Simulation summary

* TaW4S8Se2 (#1), As-on-Se substitution (AsSe) (site 2 of 2), 1 in every 4 substituted: DFT-r2SCAN (remark: doubtful: the average over energy may be far from the value at the Fermi level itself, and can even change the other way) DOS within ~0.4 eV of E_F 0.299 states/eV per atom
* Zr3SSe3Te2 (P3m1): rev-vdW-DF2 DOS within ~0.4 eV of E_F 0.261 states/eV per atom
* Ti8AlSb2 (#12): DFT-HSE06 DOS within ~0.4 eV of E_F 0.723 states/eV per atom
* TiPt2Se3Te3 (#156): r²SCAN+D3(BJ) DOS within ~0.4 eV of E_F 0.387 states/eV per atom, spin polarization around the Fermi energy 37.77 %, maximum spin magnetic moment on a single atom 0.366 μ_B
* Sc2ZnGa (#123), Pb-on-Ga substitution (PbGa), 1 in every 8 substituted: DFT-HSE06 DOS within ~0.4 eV of E_F 0.439 states/eV per atom
* Mg3RhAg (#63), neutral Mg vacancy defect (VMg) (next to 2 Ag, 9 Mg and 3 Rh), 30 atoms per supercell: SCAN+rVV10 DOS within ~0.4 eV of E_F 0.393 states/eV per atom
* LaRuPd2Al4 (#166), neutral Al on the La site (AlLa), 32 atoms per supercell: DFT (LDA) DOS within ~0.4 eV of E_F 0.455 states/eV per atom
* Ba3LaO4 (#31): DFT-HSE06 DOS within ~0.4 eV of E_F 0.343 states/eV per atom
* ZrTi3Zn8 (#156): HISS DOS within ~0.4 eV of E_F 0.309 states/eV per atom, spin polarization around the Fermi energy -7.07 %, maximum spin magnetic moment on a single atom 1.640 μ_B
* BaCaSrFeO6 (#82): vdW-DF-cx+SOC (remark: doubtful: the run may have ended in a false, metastable or unconverged electronic or spin state) DOS within ~0.4 eV of E_F 0.789 states/eV per atom
* LaRhSn2 (#12): vdW-DF-cx DOS within ~0.4 eV of E_F 0.506 states/eV per atom
* Pt3Ni4 (#160): DFT (LDA) DOS within ~0.4 eV of E_F 1.580 states/eV per atom, spin polarization around the Fermi energy -44.51 %, maximum spin magnetic moment on a single atom 0.716 μ_B
* Sr3Ag8In3 (#12), neutral In on the Ag site (InAg) (6-fold site), 28 atoms per supercell: r²SCAN+SOC DOS within ~0.4 eV of E_F 0.420 states/eV per atom
* beta-Ti3Au, Ru-on-Ti substitution (RuTi), 1 in every 24 substituted: DFT-HSE06 DOS within ~0.4 eV of E_F 0.578 states/eV per atom
* MgSc2Al9 (P4/mmm), Hf substituting for Sc, 1 in 8: r²SCAN+SOC DOS within ~0.4 eV of E_F 0.359 states/eV per atom
* Ni6AuCu2Sn3 (I4/mmm), neutral Sn-on-Cu antisite, 24-atom cell: r²SCAN+rVV10 DOS within ~0.4 eV of E_F 0.485 states/eV per atom